* wurtzite GaN [P63mc], B on Ga's site next to Mn on Ga's site, charge -1, spin 5/2, about C1 symmetry, nucleus: Mn with 4 N at 2.07 to 2.12 Å, part of the defect and with the most spin: DD-PBE0 on HSE06 geometries (remark: not checked against measurements) nuclear quadrupole coupling constant of ⁵⁵Mn 12.2 MHz